Calculated properties

Formula	Symmetry	Theory	Result
FeB-type zirconium monogermanide	-	DFT (r2SCAN)	λ_ep⟨(ħω)²⟩ in r²SCAN, including any correction for spin–orbit coupling 60 meV²; ω_log (r2SCAN, with any SOC correction) 18.8 meV
Be2Sc3Si4	C2/m	DFT (r2SCAN)	λ_ep⟨(ħω)²⟩ in r²SCAN, including any correction for spin–orbit coupling 316 meV²; ω_log (r2SCAN, with any SOC correction) 30.6 meV
Hf2Y2N3	C2/m	Eliashberg theory (on r2SCAN's linear response, with PBEsol's spin-orbit correction)	λ_ep⟨(ħω)²⟩ in r²SCAN, including any correction for spin–orbit coupling 461 meV²; logarithmically averaged phonon energy ħω_log 25.9 meV
Ag2Sr3Li5	P4/mbm	DFT (r2SCAN)	λ_ep⟨(ħω)²⟩ in r²SCAN, including any correction for spin–orbit coupling 86 meV²; logarithmically averaged phonon energy ħω_log 10.0 meV
LaThN2	R-3m	Eliashberg theory (on r2SCAN's linear response, with PBEsol's spin-orbit correction)	λ_ep⟨(ħω)²⟩ in r²SCAN, including any correction for spin–orbit coupling 443 meV²; logarithmically averaged phonon energy ħω_log 24.9 meV